1. Al3B3N3Sb2P in P31m: HSE06 (remark: doubtful: it includes the strain energy of another functional's geometry) excess enthalpy over a mechanical mixture of P3m1 AlBNP and P3m1 AlBNSb -3.164 meV/atom
2. cesium cobalt phosphide CsCo2P2 in I4/mmm, (100) face, 5.5 Å slab: MGGAC (remark: doubtful) density of electronic states g(E) within roughly 0.2 eV on either side of the Fermi level 0.871 states/eV per atom
3. Ga4As2PBi in P-42m: GGA-PBEsol atomic volume 24.1 Å³ per atom
4. potassium lithium scandium chloride K2LiScCl6 in I4/m, (100) face, 6.9 Å slab: HSE06 theoretical min. direct gap 5.647 eV
5. Mg-Sc-Cu-Zn compound MgScCuZn in F-43m, (110) face, 4.5 Å slab: HSE06 theoretical band gap 0.00 eV
6. calcium silver copper silicide CaAgCuSi2, (100)-oriented slab, ~8 Å thick, outermost Ag replaced by Cd: HISS theoretical band gap 0.00 eV
7. MnTa2F12 in P-1: rVV10 atomic volume 14.2 Å³ per atom
8. cadmium oxide CdO in P6_3/m, (0001) face, 5.6 Å slab: GGA-PBEsol surface energy σ 0.66 J m-2 [experimental value: CdO (Fm-3m): mean surface energy = 0.5 J/m² (rough surface enthalpy from heat of dissolution of powder, heat of solution calorimetry)]